Within HSE06 hybrid DFT, an N dangling bond (backed by two Si) near the interface of Si3N4 on the polar faces of Al0.25Ga0.75N (5.2 Å into the amorphous Si3N4 from interface 1, the metal face, (0001), of Al0.25Ga0.75N against Si3N4, total charge 0, reaction: N• + H2 → N-H + H) (remark: one path at one site in one model; not checked against measurements) is found to have an energy barrier from the initial state to the transition state of 0.67 eV, a reverse barrier of 0.84 eV and a ΔE = E_final − E_initial of -0.17 eV.
Within RPBE//r2SCAN+rVV10, the reaction H2(g) + Cl* → H* + HCl(g) (exchange with a surface group; the two bonds swap partners) at a surface Si atom on chlorine-passivated silicon (111) surface (periodic surface cell, 1.15 nm²) (remark: not checked against measurements; a higher saddle may lie on the way) is found to have an energy barrier measured from the adsorbed state of 2.41 eV, an apparent barrier referenced to separated reactants of 2.41 eV and a reverse reaction barrier relative to the adsorbed product state of 1.97 eV.
Within RPBE on rescaled r2SCAN geometries (VASP), C interstitial at the (111) ISF in cubic ruthenium metal (space group Fm-3m) (relative to the most stable bulk site) (remark: not checked against measurements) is found to have a site energy ΔE for 6-fold Ru coordination, 2.3 Å from the central plane of the planar defect of 0.926 eV and a site energy ΔE for 6-fold Ru coordination, 4.3 Å from the central plane of the planar defect of 0.091 eV.
Within ωB97M-V/SMD//B3LYP-D4, the second transition state in the aqueous cleavage of the Si-C bond of Si(OH)3-C2H5 (a cluster model of a low-k film, as made or after a plasma) by OH⁻ (3 further explicit waters, etchant at 1 mol/L, associative path; at this point: Si-C breaks and H transfer) is found to have a Wiberg bond order between the central Si and the leaving C of 0.23, an intrinsic atomic orbital partial charge on the central silicon atom of 1.87 e and a leaving-carbon IAO charge of -0.79 e.
Within HSE06 hybrid DFT, C at the O position in monoclinic zirconium dioxide (space group P2_1/c) (charge +1, spin 1/2, on the O site with 3 Zr at a mean 2.09 Å, about C1 symmetry, nucleus: Zr with 6 O at 2.05 to 2.30 Å and 1 C at 2.50 Å, 2.5 Å from the atom with the most spin) (remark: this charge is never the stable one; the isotropic part is numerically unsure by about 3 MHz; the isotropic part lacks core polarization) is found to have an A(⁹¹Zr) principal value (smallest in magnitude) of -49.1 MHz, an intermediate-magnitude principal value of the ⁹¹Zr hyperfine tensor of -49.9 MHz and an A(⁹¹Zr) principal value (largest in magnitude) of -78.1 MHz.
Within harmonic transition-state theory on optB88-vdW//rev-vdW-DF2, the surface dissociation step HCHO* + * → CH2* + O* on Al/Ir-terminated IrAl(110) (remark: the same calculation in rev-vdW-DF2 missed its lab check on barriers) is found to have a base-10 logarithm of the forward reaction rate constant in s⁻¹ at 200 °C of 9.4, a base-10 logarithm of the forward reaction rate constant in s⁻¹ at 300 °C of 10.1, a base-10 logarithm of the forward reaction rate constant in s⁻¹ at 400 °C of 10.6, a log10(k_rev/s⁻¹) at 300 °C, per site at unit coverages of 5.8 and a log10 of the reaction probability per incident gas molecule at 300 °C of 0.0.
the intermediate in the aqueous cleavage of the Si-C bond of SiF3-CH2SiH3 (a cluster model of SiC or SiCO) by HF (3 further explicit waters, etchant at 1 mol/L, associative path; at this point: adduct) was studied in ωB97M-V/SMD//B3LYP-D4, where its Wiberg bond order between the central Si and the leaving C equals 0.76, its intrinsic atomic orbital partial charge on the central silicon atom equals 1.96 e and its leaving-carbon IAO charge equals -1.14 e.
Within rev-vdW-DF2, the Pd cluster of 2 atoms on the hydroxylated α-Al2O3(0001) surface, with 15.3 bridging OH per nm² (unreacted adsorbed state) (remark: the same calculation in r2SCAN+rVV10 missed its lab check) is found to have an energy of the heaped or upright form less the flat-lying form of 0.18 eV.
Within r2SCAN meta-GGA, a Ga atom (neighbours O at 1.84, 1.87, 1.88 and 1.90 Å; nearest metal Zn at 3.21 Å; 4.65 Å from the defect) at an O vacancy (charge +1; the missing O was bonded to 1 In, 1 Ga and 1 Zn; nearest metals Ga at 1.9 Å, In at 2.1 Å, Zn at 2.7 Å, Zn at 2.8 Å and Zn at 3.4 Å) in low-density amorphous InGaZnO4 (5.53 g/cm³) (remark: not checked against measurements; a learned potential made the glass; it may ionize in a larger cell; this method's Ga and In couplings were 30 to 70% too small in two measured radicals; the isotropic part lacks core polarization; this form is never the stable one in HSE06) is found to have a ⁶⁹Ga isotropic hyperfine coupling constant of 85.8 MHz, a ⁶⁹Ga hyperfine tensor principal component with the smallest absolute value of 83.7 MHz, a ⁶⁹Ga hyperfine principal value (intermediate in magnitude) of 83.9 MHz and a ⁶⁹Ga hyperfine coupling A_zz (largest-magnitude principal value) of 89.8 MHz.
Within B2GP-PLYP-D3(BJ)//ωB97X-D3(BJ), the gas-phase dissociative ionization e⁻ + Ru(acac)2(CO) → Ru(acac)(CO)⁺ + acac + 2 e⁻ (acac: acetylacetonato) (remark: not checked against measurements) is found to have a reaction threshold energy from thermochemistry at 0 K of 11.20 eV.
the gas-phase reaction Mo(cyclo[CH2CHCHCHCHCHCH])(CO)2 + cyclo[NHSiH2NHSiH2] → MoH(cyclo[CH2CHCHCHCHCHCH])(cyclo[NSiH2NHSiH2])(CO)2 (second reactant: a molecular model of a silazane ring of two Si; surface modeled: silicon nitride) was studied in transition-state theory with Eckart tunneling on ωB97M-V//ωB97X-D3(BJ) (remark: not checked against measurements; a structure keeps a stray imaginary mode), where its log₁₀ reaction probability per collision (100 °C, high-pressure limit) equals -6.9, its log₁₀ reaction probability per collision (200 °C, high-pressure limit) equals -6.7, its log₁₀ reaction probability per collision (300 °C, high-pressure limit) equals -6.6 and its log₁₀ reaction probability per collision (400 °C, high-pressure limit) equals -6.5.
Within PBE0-D3(BJ) on r2SCAN+rVV10 geometries, one Ne atom in porous organosilica glass (SiCOH) with Me/Si = 2/3 (simulation cell: Si27C18O45H54) (one amorphous cell, at the diffusion path's bottleneck, nearest atom 2.93 Å from its center in the gas-free matrix, minimum penetrant–matrix distance Ne–H 2.93 Å) (remark: not checked against measurements; the glass is a bond-switching model; what the saddle joins is unconfirmed; a lower path may be missing) is found to have an E_TS − E_gas for permeation (TS: highest point of the easiest path through the glass, gas: free-gas reference state) of -0.04 eV and an E_a for diffusion (highest transition state on the easiest route through the glass vs. the most stable site) of 0.02 eV.
Within transition-state theory on rev-vdW-DF2//r2SCAN+rVV10, the reaction [C4H7O]* + MoF6 → F* + [C4H7O]MoF5* at a full inhibitor layer of butanal (bound by butanal → C4H7O* + ½ H2; 5.6 per nm²) on bare TiN(100) slab (supercell area 1.78 nm², p_gas = 10 Pa) (remark: not checked against measurements; from a constrained structure, not a true saddle; the adsorbed precursor is ionized, so this holds only at about one per cell; the top may be a constrained point on the way into the layer; with estimated vibrations) is found to have a log10 of the forward rate constant from the adsorbed state (s⁻¹) at 400 °C of 1.8.
initially clean m-HfO2(001) with 5.7 HF/nm² adsorbed (rearranged structure) (1.05 nm^2 surface supercell) was studied in rev-vdW-DF2//r2SCAN+rVV10 (remark: a rebuilt layer, which a real surface needn't reach), where its ΔV_vac relative to the unmodified surface, referenced to the bulk-like potential in the slab interior equals -0.36 eV.
Sb on Si's site in beta-MoSi2 (space group P6222) was studied in HSE06 hybrid DFT (remark: a further charge may be stable; this method missed its lab check), where its upper limit of the stable charge-state range equals 1 e and its lowest stable net charge equals 0.00 e.
O on N's site in a stack of amorphous ZrO2 between TiN(001) electrodes (4.2 Å into the electrode, measured from interface 1, bonded to 6×Ti, 8.6×10¹³/cm²) was studied in LAK (remark: one site in one model), where its Bader partial charge of O equals -1.48 e.
Within r2SCAN (VASP), Ge on C's site at the double Shockley stacking fault (6,2) on (0001) in SiC (space group P63mc) (4H polytype, Zhdanov numbers counted towards the Si face, charge 0, relative to its cubic site in the bulk) (remark: not checked against measurements) is found to have a site energy at 0.9 Å from the fault center toward the cation face (cubic stacking) of 0.025 eV, an E_site (cubic stacking, 1.6 Å from the fault midplane toward the anion face) of 0.024 eV, a site energy at 3.5 Å from the fault center toward the cation face (cubic stacking) of 0.028 eV, an E_site (cubic stacking, 4.1 Å from the fault midplane toward the anion face) of 0.015 eV and a segregation energy in a hexagonally stacked layer 13.5 Å from the fault centre towards the cation face of 0.009 eV.
Within r2SCAN+rVV10 + transition-state theory with a kT/h prefactor, an O vacancy near the interface of monoclinic-phase HfO2(001) on an amorphous SiO2 layer (6.0 Å into the amorphous SiO2 from interface 1, total charge 0, reaction: Si-Si + H2 → Si-H + H-Si) (remark: one path at one site in one model; an end point may not be fully relaxed; the path dips below its start; the reactants have a lower arrangement; not checked against measurements) is found to have a log10(k_forward [s⁻¹]), ZPE included, at 125 °C of -18.0 and a log10(k_forward [s⁻¹]), ZPE included, at 400 °C of -5.1.
Within ωB97X-D3(BJ), gaseous AlHI2 (name: hydridodiiodoaluminium) is found to have a distance between Al and H of 1.564 Å, an Al–I interatomic distance (central atom to ligand) of 2.436 Å, a θ(H–Al–I) of 121 ° and a bond angle ∠(I–Al–I) of 118 °.
the gas-phase dissociative ionization e⁻ + InMe(OH) → In(OH)⁺ + CH3 + 2 e⁻ was studied in CCSD(T)//ωB97X-D3(BJ) (remark: not checked against measurements), where its reaction threshold energy from thermochemistry at 0 K equals 9.75 eV.
Within r2SCAN meta-GGA, oxygen vacancy with incorporated selenium near the interface of amorphous SiO2 on amorphous InGaZnO4, model 2 (0.5 Å from interface 1 on the amorphous InGaZnO4 side) (remark: one site in one model; includes a wider rearrangement of the stack; not checked against measurements) is found to have an energy gain on capture of a free Se atom (positive if bound) without change of the charge state +1 of 3.38 eV and an energy gain on capture of a free Se atom (positive if bound) without change of the charge state 0 of 4.63 eV.
the surface dissociation step CH3CCHCCH* + * → CH2CCHCCH* + H* on Al/Co-terminated CoAl(110) was studied in optB88-vdW//rev-vdW-DF2 (remark: not checked against measurements), where its reaction energy at infinite separation of the adsorbed species equals -0.22 eV.
Cd at the Ta position in WC-type tantalum mononitride was studied in r2SCAN meta-GGA (remark: not checked against measurements), where its lowest principal value of the force dipole tensor (positive when it dilates the crystal) equals 2.6 eV, its middle principal value of the elastic dipole tensor P_ij (positive = expands the crystal) equals 10.8 eV and its largest principal value of the elastic dipole tensor (positive for lattice expansion) equals 10.8 eV.
Within transition-state theory on rev-vdW-DF2//r2SCAN+rVV10, the reaction C4H12NOSi* + H* → C4H13NOSi at a full inhibitor layer of bis(dimethylamino)dimethylsilane (bound by SiMe2(NMe2)2 + H* → SiC4H12N* + C2H7N; 1.4 per nm²) on Cu2O(100) model of the Cu native oxide, with 5.6 bridging OH sites per nm² (simulation cell cross-section 1.43 nm²) (remark: r2SCAN+rVV10 missed its lab check on layers' densities and losses; a higher saddle may lie on the way; its electronic state is in doubt; the saddle may be that of another motion) is found to have a log10 of the net rate per site in s⁻¹ at 150 °C, ignoring competing reactions of -17.7, a log10 of the net rate per site in s⁻¹ at 250 °C, ignoring competing reactions of -10.6, a log10 of the net rate per site in s⁻¹ at 350 °C, ignoring competing reactions of -5.8 and a log10 of the net rate per site in s⁻¹ at 450 °C, ignoring competing reactions of -2.4.